Calculated properties

With r²SCAN+rVV10, we obtain for Ti-substituted ZrO₂ with the tetragonal P42/nmc structure and an Ti cation fraction of 6.25% (in-plane lattice fixed to the polar phase's (111) plane at -1% biaxial strain, most stable orientation of this phase, one Zr₃₀Ti₂O₆₄ special quasirandom structure) a mean Born charge of titanium of 5.15 e, a mean Born charge of zirconium of 5.45 e and a mean Born charge of oxygen of -2.71 e.
With r²SCAN+rVV10, we obtain for polar orthorhombic HfO₂ (space group 29) with a cation-site Ti fraction of 6.25% ((001) thin film under +2% biaxial strain, one quasirandom Hf₃₀Ti₂O₆₄ supercell) a mean Born charge of titanium of 5.22 e, a mean Born charge of hafnium of 5.23 e and a mean Born charge of oxygen of -2.61 e.
Calculations on Ti-substituted Hf₀.₅Zr₀.₅O₂ with the tetragonal P42/nmc structure and an Ti cation fraction of 6.25% (in-plane lattice fixed to the polar phase's (001) plane at 0% biaxial strain, most stable orientation of this phase, one Hf₁₅Zr₁₅Ti₂O₆₄ special quasirandom structure) with r²SCAN+rVV10 (remark: the tetragonal cell is distorted, and is tetragonal only on average) yield a mean Born charge of titanium of 5.17 e, a mean Born charge of hafnium of 5.31 e, a mean Born charge of zirconium of 5.39 e and a mean Born charge of oxygen of -2.67 e.
With r²SCAN+rVV10, we obtain for monoclinic (P21/c) ZrO2 with Ti on 12.5% of the cation sites (clamped to the polar phase's (001) plane at +2% biaxial strain, in its own lowest orientation, one quasi-random Zr28Ti4O64 cell) a mean Born charge of titanium of 5.20 e, a mean Born charge of zirconium of 5.34 e and a mean Born charge of oxygen of -2.66 e.
With r²SCAN+rVV10, we obtain for monoclinic (P21/c) HfO2 with Ti on 37.5% of the cation sites (stress-free, one quasi-random Hf20Ti12O64 cell) a mean Born charge of titanium of 5.17 e, a mean Born charge of hafnium of 5.31 e and a mean Born charge of oxygen of -2.63 e.